Simulation summary

Crystal	Symmetry	Case	Theory	Remark	Result
MnFe3Ni8	F222	Mn_Fe⁰ defect (next to 12 Ni), supercell size: 36 atoms	DFT-PBEsol	-	mean outward NN displacement Δr around the defect 0.013 Å; greatest distance moved by any host atom 0.015 Å
Ni6CuGe	P-6m2	neutral Ni vacancy (site 1 of 2), 24-atom cell	DFT-PBEsol	-	mean outward NN displacement Δr around the defect -0.026 Å; greatest distance moved by any host atom 0.055 Å
HfTi3Si2C6	P3m1	Si_Ti⁰ defect (site 3 of 3), supercell size: 48 atoms	DFT-r2SCAN	-	mean outward NN displacement Δr around the defect -0.102 Å; greatest distance moved by any host atom 0.108 Å
Pb8S4Se3Te	P-1	Se_S⁰ defect (site 2 of 2), supercell size: 32 atoms	DFT-HSE06	-	mean outward NN displacement Δr around the defect 0.055 Å; greatest distance moved by any host atom 0.077 Å
VNiGa	P63/mmc	neutral vanadium on the Ga site, supercell size: 36 atoms	DFT-r2SCAN	doubtful	mean outward NN displacement Δr around the defect 0.004 Å; greatest distance moved by any host atom 0.462 Å
Ta4IrC2	P21/m	V_Ta⁰ defect (3-fold site), supercell size: 28 atoms	DFT-r2SCAN	-	mean outward NN displacement Δr around the defect 0.039 Å; greatest distance moved by any host atom 0.146 Å
Co2NiCu	P3m1	neutral Co vacancy (next to 9 Co and 3 Ni), 36-atom cell	DFT-PBEsol	-	mean outward NN displacement Δr around the defect -0.022 Å; greatest distance moved by any host atom 0.040 Å
HfNbTi2O8	C222	V_O⁰ defect (next to 1 Hf, 1 Nb and 1 Ti), supercell size: 36 atoms	DFT-r2SCAN	-	mean outward NN displacement Δr around the defect -0.055 Å; greatest distance moved by any host atom 0.107 Å
BaAl2Sn2	P4/nmm	neutral Al-on-Sn antisite (4-fold site), 30-atom cell	DFT-r2SCAN	-	mean outward NN displacement Δr around the defect -0.095 Å; greatest distance moved by any host atom 0.109 Å
In2GaAlP4	Pc	V_Al⁰ defect, supercell size: 32 atoms	DFT-r2SCAN	doubtful: a label or description may not fit the structure that was computed	mean outward NN displacement Δr around the defect -0.664 Å
InAlPAs	P-4m2	Al_As⁰ defect, supercell size: 32 atoms	DFT-r2SCAN	-	mean outward NN displacement Δr around the defect 0.077 Å; greatest distance moved by any host atom 0.131 Å
NaSr2RuO6	P21/c	Na_Sr⁰ defect, supercell size: 40 atoms	DFT-r2SCAN	-	mean outward NN displacement Δr around the defect 0.026 Å; greatest distance moved by any host atom 0.130 Å
Ag5Al3	Cm	V_Al⁰ defect (next to 8 Ag and 4 Al), supercell size: 32 atoms	DFT-r2SCAN	-	mean outward NN displacement Δr around the defect -0.014 Å; greatest distance moved by any host atom 0.076 Å
In2AsSb	Pm	V_In⁰ defect (site 3 of 6), supercell size: 24 atoms	DFT-r2SCAN	-	mean outward NN displacement Δr around the defect -0.538 Å; greatest distance moved by any host atom 1.555 Å
KCuHfS3	Cmcm	V_Cu⁰ defect, supercell size: 36 atoms	DFT-r2SCAN	-	mean outward NN displacement Δr around the defect -0.017 Å; greatest distance moved by any host atom 0.076 Å
TlInSb4	P6/mmm	Sb_Tl⁰ defect, supercell size: 36 atoms	DFT-r2SCAN	-	mean outward NN displacement Δr around the defect -0.049 Å; greatest distance moved by any host atom 0.190 Å
TiNbCo8Al2	P3m1	neutral Co-on-Al antisite (next to 3 Al, 12 Co and 1 Ti), 36-atom cell	DFT-r2SCAN	doubtful	mean outward NN displacement Δr around the defect -0.028 Å; greatest distance moved by any host atom 0.141 Å
SrPdMnGe2	I-4m2	Pd_Ge⁰ defect, supercell size: 25 atoms	DFT-r2SCAN	-	mean outward NN displacement Δr around the defect -0.002 Å; greatest distance moved by any host atom 0.145 Å
Sc5ZrIn4	P4/mmm	In_Sc⁰ defect (site 3 of 3), supercell size: 40 atoms	DFT-r2SCAN	-	mean outward NN displacement Δr around the defect -0.013 Å; greatest distance moved by any host atom 0.206 Å
Pb4CdSe2Te3	Cm	Cd_Pb⁰ defect (site 4 of 4), supercell size: 30 atoms	DFT-HSE06	-	mean outward NN displacement Δr around the defect -0.151 Å; greatest distance moved by any host atom 0.168 Å
GdFe2	Fd-3m	neutral Fe-on-Gd antisite, 24-atom cell	DFT-PBEsol	-	mean outward NN displacement Δr around the defect -0.066 Å; greatest distance moved by any host atom 0.075 Å
LaPd3In2	P63/mmc	V_In⁰ defect, supercell size: 36 atoms	DFT-r2SCAN	-	mean outward NN displacement Δr around the defect -0.074 Å; greatest distance moved by any host atom 0.488 Å
Ti2PdN	R-3m	Ti_Pd⁰ defect, supercell size: 28 atoms	DFT-r2SCAN	-	mean outward NN displacement Δr around the defect -0.008 Å; greatest distance moved by any host atom 0.080 Å
VPd2Zn	P4/mmm	Pd_Zn⁰ defect, supercell size: 32 atoms	DFT-r2SCAN	-	mean outward NN displacement Δr around the defect 0.013 Å; greatest distance moved by any host atom 0.081 Å